| crystal | symmetry | case | theory | remark | static dielectric constant | measured |
|---|---|---|---|---|---|---|
| K2SnSrTe4 | I-42m | [100] axis strained by +1.5%, remaining dimensions unchanged | r2SCAN | - | 10.4 | - |
| Ba2GaO6Ta | Fm-3m | - | r2SCAN | - | 28.2 | - |
| half-Heusler BiRhZr | - | biaxial ε∥ = +1%, (001) plane | r2SCAN | - | 24.6 | - |
| Sr6SSe3Te2 | C2/m | - | PBEsol | - | 12.4 | - |
| CGa4O4 | I-4 | ε_[110] = +0.5%, uniaxial | PBEsol | - | 8.3 | - |
| As2BaSr2 | P-3m1 | - | PBEsol | - | 16.7 | - |
| GeRb2Se4Zn | I-42m | - | r2SCAN | - | 8.0 | - |
| rhombohedral perovskite lanthanum aluminate | - | - | r2SCAN | - | 26.9 | static permittivity = 23 (perovskite) |
| HfO2 (hafnium oxide) | P42/nmc | - | LDA | - | 46.4 | HfO2 (phase not stated): static permittivity = 25 (bulk value) |
| Al2Se3 (aluminum selenide) | Cc | biaxial ε∥ = -2%, (001) plane | r2SCAN | - | 8.5 | - |
| AsB2P | Cm | - | PBEsol | - | 9.7 | - |
| Li2NaP2Y | P-3m1 | - | r2SCAN | - | 24.0 | - |
| SrCaSn2TeS3 | Pm | - | r2SCAN | doubtful | 22.6 | - |
| GeP3SbSiZn2 | P1 | - | r2SCAN | doubtful | 13.3 | - |
| RbBrCl2 | R-3m | - | LDA | - | 8.2 | - |
| ScVO4 (scandium vanadate) | P2/c | - | PBEsol | - | 37.8 | - |
| Cu2MgO4Si | C2/m | - | r2SCAN | - | 9.4 | - |
| Be3Se4Zn | P-43m | - | r2SCAN | - | 8.1 | - |
| brownmillerite In2O5Sr2 | - | biaxial ε∥ = +1.2%, (100) plane | PBEsol | doubtful | 14.2 | - |
| wurtzite cadmium telluride | - | biaxial ε∥ = -0.75%, (11-20) plane | PBEsol | doubtful | 11.4 | unstrained CdTe (zincblende, F-43m): static permittivity = 10.2 (300 K) |
| La3YIn4O12 | Pm | - | r2SCAN | - | 24.2 | - |
| Cu2CdSiS2Te2 | C2 | - | r2SCAN+D3(BJ)-ATM | doubtful | 11.2 | - |
| InGa2Al2N5 | Imm2 | - | PBEsol | - | 10.2 | - |
| BaSiF6 | Fm-3m | +4.5% biaxial strain in the (001) plane, other dimensions held | r2SCAN+D3(BJ) | - | 6.1 | - |